DFT results

Task: estimate the vdW-DF-cx result for Ag substituting for Rh in Ru5Rh (Pmm2) (25% Ag).
Answer: electronic DOS in a window of about ±0.4 eV centered on the Fermi energy 0.954 states/eV per atom

Q: What does optB88-vdW give for an isolated sheet of Nb1 S3 Se3 W2?
A: The electronic DOS in a window of about ±0.4 eV centered on the Fermi energy is 0.354 states/eV per atom.

Task: estimate the GGA-PBE result for a tantalum dopant on a zirconium site in MgCu2-type ZrZn2 (1 in every 8 substituted) (remark: doubtful).
Answer: electronic DOS in a window of about ±0.4 eV centered on the Fermi energy 0.907 states/eV per atom

Task: estimate the r2SCAN+D3(BJ) result for a neutral niobium vacancy defect (site 2 of 2) in niobium tungsten molybdenum selenide (Nb2WMoSe8) (Pmm2) (supercell of 24 atoms) (remark: doubtful: the cells may differ in a second way, such as a distortion that only some of them made, so their differences needn't come from the stated change).
Answer: electronic DOS in a window of about ±0.4 eV centered on the Fermi energy 0.517 states/eV per atom

Task: estimate the GGA-PBE result for a lead dopant on an indium site in ordered In0.5Ga0.5Te (P4/mmm) (x_Pb = 25%).
Answer: electronic DOS in a window of about ±0.4 eV centered on the Fermi energy 0.446 states/eV per atom

Q: What does r²SCAN give for a neutral In vacancy in LuAu2In (Fm-3m) (32-atom cell)?
A: The electronic DOS in a window of about ±0.4 eV centered on the Fermi energy is 0.398 states/eV per atom.

Task: estimate the rSCAN result for ordered Hf0.5Ti0.5C (R-3m).
Answer: electronic DOS in a window of about ±0.4 eV centered on the Fermi energy 0.140 states/eV per atom

Task: estimate the r²SCAN result for MnP-type NiGe.
Answer: electronic DOS in a window of about ±0.4 eV centered on the Fermi energy 0.317 states/eV per atom

Task: estimate the r²SCAN result for an arsenic dopant on a germanium site (site 3 of 3) in ordered Pd2Ge0.5Si0.5 (P-6) (1 in every 6 substituted).
Answer: electronic DOS in a window of about ±0.4 eV centered on the Fermi energy 0.210 states/eV per atom

Task: estimate the r²SCAN result for an oxygen dopant on a nitrogen site (next to 4 Hf and 2 Zr) in ordered Hf0.75Zr0.25N (Pm-3m) (1 in every 16 substituted).
Answer: electronic DOS in a window of about ±0.4 eV centered on the Fermi energy 0.290 states/eV per atom

Q: What does r2SCAN+SOC give for a bismuth dopant on a tantalum site in intermetallic Ti2TaNbRu4 (P4/mmm) (1 in every 4 substituted) (remark: doubtful)?
A: The electronic DOS in a window of about ±0.4 eV centered on the Fermi energy is 0.709 states/eV per atom.

Task: estimate the GGA-PBEsol result for CoCuAl2 (P4/mmm).
Answer: electronic DOS in a window of about ±0.4 eV centered on the Fermi energy 0.432 states/eV per atom, spin polarisation near the Fermi level -0.57 % and maximum site-projected spin moment 0.380 μB

Task: estimate the DFT-LDA result for intermetallic TiRu2Al (P4/mmm).
Answer: electronic DOS in a window of about ±0.4 eV centered on the Fermi energy 0.541 states/eV per atom

Task: estimate the GGA-PBE result for a neutral silicon vacancy defect (site 4 of 4) in C5 Ge1 Si4 Sn2 (Pm) (supercell of 24 atoms).
Answer: electronic DOS in a window of about ±0.4 eV centered on the Fermi energy 0.223 states/eV per atom

Q: What does SCAN give for a copper dopant on an iridium site in cubic Laves phase LaIr2 (x_Cu = 25%)?
A: The electronic DOS in a window of about ±0.4 eV centered on the Fermi energy is 0.693 states/eV per atom.

Task: estimate the GGA-PBEsol result for a sulfur dopant on an arsenic site in As1 Bi1 Si1 Zn1 (R3m) (1 in every 7 substituted).
Answer: electronic DOS in a window of about ±0.4 eV centered on the Fermi energy 0.133 states/eV per atom

Task: estimate the WC result for a lead dopant on an aluminum site (next to 6 Al, 4 Cu and 4 Ru) in intermetallic RuCu2Al3 (Pmma) (1 in every 12 substituted).
Answer: electronic DOS in a window of about ±0.4 eV centered on the Fermi energy 0.345 states/eV per atom

Q: What does r²SCAN give for a phosphorus dopant on a silicon site (site 1 of 4) in C4 Ge1 Si4 Sn1 (Cm) (1 in every 12 substituted) (remark: doubtful)?
A: The electronic DOS in a window of about ±0.4 eV centered on the Fermi energy is 0.128 states/eV per atom.

Task: estimate the GGA-PBE result for WSiC2 (R3m).
Answer: electronic DOS in a window of about ±0.4 eV centered on the Fermi energy 0.405 states/eV per atom

Q: What does GGA-PBE give for Al substituting for Ge (next to 4 Sn) in SnGe2 (P3m1) (1 in 16)?
A: The electronic DOS in a window of about ±0.4 eV centered on the Fermi energy is 0.149 states/eV per atom.

Q: What does DFT-LDA give for intermetallic La5Sn3 (P6_3/mcm)?
A: The electronic DOS in a window of about ±0.4 eV centered on the Fermi energy is 1.028 states/eV per atom.

Q: What does r²SCAN give for intermetallic Ga3Sn (Cm)?
A: The electronic DOS in a window of about ±0.4 eV centered on the Fermi energy is 0.245 states/eV per atom.

Task: estimate the revPBE result for a sheet of TiSnSe4.
Answer: electronic DOS in a window of about ±0.4 eV centered on the Fermi energy 0.297 states/eV per atom

Q: What does GGA-PBEsol give for a neutral silver vacancy defect (site 1 of 4) in intermetallic AgAl (P3m1) (supercell of 32 atoms)?
A: The electronic DOS in a window of about ±0.4 eV centered on the Fermi energy is 0.343 states/eV per atom.